{"formula": "Σ9 (114)[1-10] symmetric tilt grain boundary in bcc Nb", "xc": "DFT-r2SCAN", "remark": "a lower structure may exist", "min. Nb-Nb interatomic distance, d_min [Å]": 2.48}